Task: estimate the HSEsol result for PtNiGeSi [Pmm2] (at 7.5 GPa) (remark: without LO-TO splitting).
Answer: highest-frequency Γ mode without LO–TO splitting 432 cm-1

Task: estimate the r²SCAN result for monoclinic In2AlGaN3Sb [#6].
Answer: near-Fermi-level density of states (DOS, window half-width ≈ 0.4 eV) 0.119 states/eV per atom, maximum zone-centre phonon frequency ω_max of the modelled cell 728.9 cm-1 and ΔH_mix relative to In2Ga2N3Sb (Pm) and In2Al2N3Sb (Pm) 13.59 meV/atom

Q: What does r²SCAN give for monoclinic Li2CuGaF6 [#12]?
A: The static dielectric constant ε_0 is 15.3.

Task: estimate the HSE result for trigonal LaScNi2Al2 [#164].
Answer: calculated energy gap 0.00 eV

Task: estimate the GGA-PBEsol result for tetragonal Pb3CGe2 [#119].
Answer: stiffness matrix element C33 66.60 GPa, stiffness matrix element C44 24.99 GPa, Poisson's ratio (Voigt–Reuss–Hill average) 0.361, v_L (polycrystal) 3.013 km s⁻¹, S-wave velocity of the polycrystalline material 1.405 km s⁻¹ and θ_D from elastic constants 157.3 K

Task: estimate the r²SCAN result for La4SeO [Cm].
Answer: calculated energy gap 0.00 eV

Q: What does PET-MAD-S 1.6 (machine-learned potential) give for orthorhombic B5N3As2 [#44]?
A: The lowest optical phonon frequency at Γ (imaginary shown as negative) is 189.4 cm-1.

Q: What does r²SCAN give for monoclinic Cu2HgSiSe2Te2 [#5]?
A: The mean atomic volume is 25.2 Å³ per atom.

Q: What does r²SCAN give for trigonal CsTl2I3 [#164]?
A: The mean atomic volume is 48.4 Å³ per atom.

Q: What does r²SCAN give for cubic HfRu2Ge [#225]?
A: The v_L (polycrystal) is 5.553 km s⁻¹, the S-wave velocity of the polycrystalline material is 3.009 km s⁻¹ and the θ_D from elastic constants is 405.6 K.

Q: What does mBEEF give for YClI2 [C2/m]?
A: The electron effective mass is 1.78 m_0.

Q: What does GGA-PBEsol give for tetragonal CaNiSiGe2 [#107] (remark: without LO-TO splitting)?
A: The highest-frequency Γ mode without LO–TO splitting is 374 cm-1.

Task: estimate the r²SCAN result for Pt3Cd [Pm-3m] (+0.8% biaxial strain in the (001) plane) (remark: without LO-TO splitting).
Answer: highest-frequency Γ mode without LO–TO splitting 187 cm-1

Q: What does r²SCAN give for cubic Sr3MgO [#221]?
A: The formation energy from the elements is -1.15 eV per atom.

Q: What does r2SCAN+rVV10 give for Ru4Zn3NiP4 [P-43m]?
A: The mean atomic volume is 13.9 Å³ per atom.

Task: estimate the GGA-PBEsol result for ZrNiGe [P63mc] (remark: without LO-TO splitting).
Answer: highest-frequency Γ mode without LO–TO splitting 263 cm-1